Calculated properties

Crystal; Symmetry; Method; Result
HfZrCS; P-3m1; r2SCAN; "interband ε_2 at 3 eV 8.6; interband ε_2 at 5 eV 8.0"
Sc2RuGe2; P4/mbm; r2SCAN; "interband ε_2 at 3 eV 14; interband ε_2 at 5 eV 9.9"
tetragonal Sc₂FeRh; P4/mmm; r2SCAN; "interband ε_2 at 3 eV 10; interband ε_2 at 5 eV 12"
tetragonal RuZn; P4/nmm; r2SCAN; "interband ε_2 at 0.5 eV 21; interband ε_2 at 0.75 eV 16; interband ε_2 at 1 eV 15; interband ε_2 at 1.25 eV 34; interband ε_2 at 1.5 eV 33; interband ε_2 at 2 eV 52"
tetragonal ScCo₂Ge₂; I4/mmm; r2SCAN; "interband ε_2 at 3 eV 16; interband ε_2 at 5 eV 9.7"
tetragonal Mg₂ZrPd₉; P4/mmm; r2SCAN; "interband ε_2 at 3 eV 11; interband ε_2 at 5 eV 6.3"
tetragonal Y₃Rh₅Ga₂; P4/mbm; r2SCAN; "interband ε_2 at 0.5 eV 73; interband ε_2 at 0.75 eV 39; interband ε_2 at 1 eV 31; interband ε_2 at 1.25 eV 25; interband ε_2 at 1.5 eV 18; interband ε_2 at 2 eV 16"
tetragonal Cu₂NiSi; I-4m2; r2SCAN; "interband ε_2 at 0.5 eV 60; interband ε_2 at 0.75 eV 19; interband ε_2 at 1 eV 8.7; interband ε_2 at 1.25 eV 8.3; interband ε_2 at 1.5 eV 8.8; interband ε_2 at 2 eV 12"
LaYAsTe; R3m; r²SCAN+rVV10; "interband ε_2 at 3 eV 6.6; interband ε_2 at 5 eV 9.7"
orthorhombic Ni₃RuSi₂; Pmc2₁; r2SCAN; "interband ε_2 at 0.5 eV 63; interband ε_2 at 0.75 eV 52; interband ε_2 at 1 eV 35; interband ε_2 at 1.25 eV 27; interband ε_2 at 1.5 eV 24; interband ε_2 at 2 eV 20"
Sc2HfZn6; P6/mmm; r2SCAN; "interband ε_2 at 3 eV 9.3; interband ε_2 at 5 eV 9.7"
Fe3Rh4Al; Pmmm; r2SCAN; "interband ε_2 at 3 eV 23; interband ε_2 at 5 eV 6.5"
V2MnNiIr2Al2; P-4m2; r2SCAN; "interband ε_2 at 0.5 eV 74; interband ε_2 at 0.75 eV 45; interband ε_2 at 1 eV 29; interband ε_2 at 1.25 eV 20; interband ε_2 at 1.5 eV 21; interband ε_2 at 2 eV 19"
monoclinic PdIrSe₄; P2/m; r²SCAN+rVV10; "interband ε_2 at 3 eV 11; interband ε_2 at 5 eV 6.2"
Zr7PS12; R-3; r2SCAN; "interband ε_2 at 0.5 eV 3.7; interband ε_2 at 0.75 eV 2.2; interband ε_2 at 1 eV 1.4; interband ε_2 at 1.25 eV 1.7; interband ε_2 at 1.5 eV 2.6; interband ε_2 at 2 eV 5.2"
monoclinic ScNi₂B₂; C2/c; r2SCAN; "interband ε_2 at 0.5 eV 48; interband ε_2 at 0.75 eV 35; interband ε_2 at 1 eV 31; interband ε_2 at 1.25 eV 24; interband ε_2 at 1.5 eV 20; interband ε_2 at 2 eV 17"
YGaSn; P3m1; r2SCAN; "interband ε_2 at 3 eV 24; interband ε_2 at 5 eV 7.8"
cubic NdPt₄In; F-43m; r2SCAN; "interband ε_2 at 0.5 eV 56; interband ε_2 at 0.75 eV 56; interband ε_2 at 1 eV 26; interband ε_2 at 1.25 eV 34; interband ε_2 at 1.5 eV 23; interband ε_2 at 2 eV 29"
tetragonal CaCu₄As₂; P4₂/mnm; r2SCAN; "interband ε_2 at 3 eV 11; interband ε_2 at 5 eV 7.1"
cubic MnIrPd₆; Fm-3m; r2SCAN; "interband ε_2 at 3 eV 13; interband ε_2 at 5 eV 5.0"
Au6GaSi; P-1; r2SCAN; "interband ε_2 at 0.5 eV 106; interband ε_2 at 0.75 eV 77; interband ε_2 at 1 eV 59; interband ε_2 at 1.25 eV 43; interband ε_2 at 1.5 eV 32; interband ε_2 at 2 eV 19"
hexagonal Mo₂GaB; P6₃/mmc; r2SCAN; "interband ε_2 at 0.5 eV 7.5; interband ε_2 at 0.75 eV 14; interband ε_2 at 1 eV 20; interband ε_2 at 1.25 eV 20; interband ε_2 at 1.5 eV 28; interband ε_2 at 2 eV 14"
orthorhombic ZrTaGa₂; Pnma; r2SCAN; "interband ε_2 at 3 eV 16; interband ε_2 at 5 eV 13"
tetragonal CaPd₄Zn₈; I4/mmm; r2SCAN; "interband ε_2 at 0.5 eV 78; interband ε_2 at 0.75 eV 35; interband ε_2 at 1 eV 27; interband ε_2 at 1.25 eV 20; interband ε_2 at 1.5 eV 12; interband ε_2 at 2 eV 7.9"